Computed values

1. amorphous InGaZnO4 quenched at 270 K/ps, Ga atom (bonded to 4 O at 1.84 to 1.85 Å) (the lower in coupling of 2 such), pristine, quenched model 6: r2SCAN with semicore states (remark: such values missed their lab check; a learned potential made the glass) NQCC C_Q for Ga-71 11.4 MHz